{"formula": "acetylacetone (enol) adsorbed on GaAs(110), with one OH on each top Ga and one H on each top As", "case": "molecularly adsorbed at 0.74 per nm²", "xc": "r²SCAN+rVV10", "remark": "the surface is metastable, as it has a lower form", "deformation energy of the substrate [eV]": 0.10, "adsorbate preparation energy [eV]": 0.02, "interaction energy between the deformed adsorbate and the deformed surface [eV]": -0.94, "E_ads,nl (nonlocal dispersion part of the adsorption energy) [eV]": -0.30}
{"formula": "θ-TaN(0001) with a full layer of NH in the next N sites and adsorbed CHF3", "case": "molecularly adsorbed at 1.12 per nm²", "xc": "r²SCAN+rVV10", "remark": "an idealized termination", "deformation energy of the substrate [eV]": 0.07, "adsorbate preparation energy [eV]": 0.01, "interaction energy between the deformed adsorbate and the deformed surface [eV]": -0.38, "E_ads,nl (nonlocal dispersion part of the adsorption energy) [eV]": -0.18, "ΔE_ZPE on adsorption [eV]": 0.02, "harmonic wavenumber of the highest-frequency adsorbate mode [cm-1]": 3103}
{"formula": "SiH3(NMe2) adsorbed on bare Si(111), with adatoms and rest atoms (2×2)", "case": "molecularly adsorbed at 0.65 per nm²", "xc": "r²SCAN+rVV10", "remark": "at best metastable, as a reacted form is lower in r2SCAN+rVV10", "deformation energy of the substrate [eV]": 0.10, "adsorbate preparation energy [eV]": 0.25, "interaction energy between the deformed adsorbate and the deformed surface [eV]": -1.60, "E_ads,nl (nonlocal dispersion part of the adsorption energy) [eV]": -0.29}
{"formula": "SiMe3Cl adsorbed on bare 4H-SiC(11-20)", "case": "molecularly adsorbed at 0.93 per nm²", "xc": "r²SCAN+rVV10", "remark": "at best metastable, as a reacted form is lower in r2SCAN+rVV10", "deformation energy of the substrate [eV]": 0.12, "adsorbate preparation energy [eV]": 0.12, "interaction energy between the deformed adsorbate and the deformed surface [eV]": -1.13, "E_ads,nl (nonlocal dispersion part of the adsorption energy) [eV]": -0.38}
{"formula": "W(CO)6 adsorbed on amorphous HfO2 with 6.7 F per nm²", "case": "coverage 0.84 per nm², intact", "xc": "r²SCAN+rVV10", "remark": "one small patch, and a learned potential made the glass; the surface is metastable, as it has a lower form", "deformation energy of the substrate [eV]": 0.16, "adsorbate preparation energy [eV]": 0.05, "interaction energy between the deformed adsorbate and the deformed surface [eV]": -1.20, "E_ads,nl (nonlocal dispersion part of the adsorption energy) [eV]": -0.41}
{"formula": "Mo(CO)6 adsorbed on GaN(0001) with NH2 on 3/4 of the top Ga atoms and NH3 on the remaining 1/4", "case": "molecularly adsorbed at 0.95 per nm²", "xc": "r²SCAN+rVV10", "remark": "the slab has an unscreened polarization field", "deformation energy of the substrate [eV]": 0.01, "adsorbate preparation energy [eV]": 0.01, "interaction energy between the deformed adsorbate and the deformed surface [eV]": -0.49, "E_ads,nl (nonlocal dispersion part of the adsorption energy) [eV]": -0.34}
{"formula": "Hf(NMe2)4 adsorbed on bare anatase TiO2(001)", "case": "molecularly adsorbed at 0.78 per nm²", "xc": "r²SCAN+rVV10", "remark": "the real surface's reconstruction is left out; the surface is metastable, as it has a lower form; at best metastable, as a reacted form is lower in r2SCAN+rVV10; a bond of the surface opens", "deformation energy of the substrate [eV]": 2.74, "adsorbate preparation energy [eV]": 3.66, "interaction energy between the deformed adsorbate and the deformed surface [eV]": -11.13, "E_ads,nl (nonlocal dispersion part of the adsorption energy) [eV]": -0.91}
{"formula": "MoO2Cl2 on the clean zb-ZnS(110) surface", "case": "molecularly adsorbed at 0.82 per nm²", "xc": "r²SCAN+rVV10", "deformation energy of the substrate [eV]": 0.38, "adsorbate preparation energy [eV]": 0.81, "interaction energy between the deformed adsorbate and the deformed surface [eV]": -2.39, "E_ads,nl (nonlocal dispersion part of the adsorption energy) [eV]": -0.38, "ΔE_ZPE on adsorption [eV]": 0.02, "harmonic wavenumber of the highest-frequency adsorbate mode [cm-1]": 944}